| Compound | Space group | System | Theory | Remark | Result |
|---|---|---|---|---|---|
| orthorhombic Cu2NbSn4Zr | Cmm2 | P4mm ordering | SevenNet-0 (machine-learned potential) | - | volume 20 Å³/atom |
| tetragonal AgPdTi8Zn2 | I4/mmm | -1% [001] uniaxial strain | r²SCAN+D3(BJ)-ATM | - | theoretical band gap 0.0 eV |
| trigonal HgSe2Sn | P3m1 | - | r²SCAN+rVV10 | - | theoretical band gap 0.0 eV |
| TiAlO3 | Pnma | - | SCAN | doubtful: it includes the strain energy of another functional's geometry | energy of formation -3.2 eV/atom |
| LaMnGe | P4/nmm | +2% uniaxial strain along [001], other dimensions held | DFT-LDA | - | theoretical band gap 0.0 eV |
| GeN | Pnnm | - | r²SCAN | - | bulk modulus 80 GPa |
| tetragonal Ag3Au2 | I4/mmm | - | EAM (force field) | - | volume 17 Å³/atom |
| Ca8Pd6CuAg | Fmm2 | - | r²SCAN | - | lattice constant a 7.963 Å; lattice constant b 8.785 Å; lattice constant c 21.79 Å; density 4.926 g/cm³; mean distance to the nearest neighbour 2.856 Å; shortest distance from Cu to its first shell of neighbours 2.559 Å |
| tetragonal O9Pb2SnZr3 | P4/mmm | - | DFT-LDA | doubtful | hole mass (harmonic mean over directions) 0.465 m_e |
| rhombohedral HfO6TaV2 | R3 | at 5 GPa | r²SCAN | - | net moment 0.1 μB/atom |
| Ca4ZnPb2 | R-3m | - | PET-MAD-S 1.6 (machine-learned potential) | - | shear modulus (Hill average) 24.41 GPa; Young's modulus (Hill average) 58.37 GPa; elastic constant C11 65.11 GPa; elastic constant C12 15.99 GPa; elastic constant C13 14.66 GPa; elastic constant C33 66.80 GPa |
| SrMoO4 | C2/c | on the lattice of HgMoO4 | HSE | - | theoretical smallest direct gap 4.476 eV |
| NaCl-type mercuric oxide | - | NaCl-type starting structure | GGA-PBEsol | - | density of states within about 0.2 eV of the Fermi level 0.380 states/eV per atom; mean Fermi velocity 3.210 10⁵ m/s |
| tetragonal InLa2Ni2 | P4/mbm | (100) biaxial strain, ε = +3.6% | optB88-vdW | - | density of states within about 0.2 eV of the Fermi level 0.776 states/eV per atom |
| C40H60N2O6 | P-1 | at 2 GPa | r²SCAN+D3(BJ) | doubtful: the cell isn't fully relaxed; without LO-TO splitting | top optical phonon 3258 cm-1 |
| Cd5HgS3Te3 | Cm | -1.6% biaxial strain in the (001) plane | HSE | - | lattice constant a 16.04 Å; lattice constant b 4.343 Å; lattice constant c 10.64 Å; density 5.770 g/cm³; mean distance to the nearest neighbour 2.621 Å; shortest distance from Hg to its first shell of neighbours 2.594 Å |
| trigonal Nb10Sn7 | P-31m | - | HSE | - | energy of formation -0.2 eV/atom |
| Be2Pb5S5Se2 | Cm | - | HSE | - | theoretical smallest direct gap 1.689 eV |
| orthorhombic CoMo4Ta | Cmmm | - | AM05 | - | density of states within about 0.2 eV of the Fermi level 1.054 states/eV per atom; spin polarisation near the Fermi level 3.83 %; largest spin moment on one atom 1.354 μB |
| orthorhombic Pd3Ti | Pmmn | under biaxial strain of +3% in the (001) plane, other dimensions fixed | r²SCAN | doubtful: the average over energy may be far from the value at the Fermi level itself, and can even change the other way | density of states within about 0.2 eV of the Fermi level 0.538 states/eV per atom |
| orthorhombic N4Ti3V | Cmmm | (001) biaxial strain, ε = -1.5% | r²SCAN | - | density of states within about 0.2 eV of the Fermi level 0.459 states/eV per atom; energy relative to the unstrained cell 8.695 meV/atom; mean in-plane stress, positive in tension -10.03 GPa |
| Pt6Co5Si | Cmmm | - | r²SCAN | - | energy of formation -0.2 eV/atom |
| orthorhombic ordered Sr0.25Ca0.75S | Cmmm | - | r²SCAN | - | hole mass (harmonic mean over directions) 0.533 m_e |
| Tm3PbB | Pm-3m | - | r²SCAN | - | volume 25 Å³/atom |
| tetragonal CoNi3Pt12 | P4/mmm | - | MACE-MPA-0 (machine-learned potential) | - | elastic constant C44 100.8 GPa; Poisson's ratio (Hill average) 0.351; longitudinal speed of sound in a polycrystal 4.378 km/s; transverse speed of sound in a polycrystal 2.096 km/s; elastic Debye temperature 286.8 K |
| orthorhombic Ag2AsSbSe4 | Imma | - | DFT-LDA | - | theoretical band gap 0.0 eV |
| rhombohedral C4Cr2TaTi | R-3m | - | PET-OMat-S (machine-learned potential) | - | shear modulus (Hill average) 144.5 GPa; Young's modulus (Hill average) 362.0 GPa; elastic constant C11 428.0 GPa; elastic constant C12 147.2 GPa; elastic constant C13 158.8 GPa; elastic constant C33 408.3 GPa |
| BiNiO3 | R3c | +1% uniaxial strain along [0001] | GAM | - | energy relative to the unstrained cell 0.281 meV/atom; uniaxial stress, positive in tension 1.010 GPa |
| InSH | Pm | -1% uniaxial strain along [001] | DFT-LDA | - | theoretical smallest direct gap 1.609 eV |
| triclinic AgAlCd2Se4 | P1 | P1-type order, 54% pairs of dissimilar atoms | HSE | - | volume 27 Å³/atom |
| rhombohedral ordered Cd0.8Zn0.2Se0.2Te0.8 | R3m | - | mBEEF | - | theoretical band gap 0.9 eV |
| tetragonal AsBa4BrTe2 | I4/mmm | - | HSE | - | bulk modulus 28 GPa |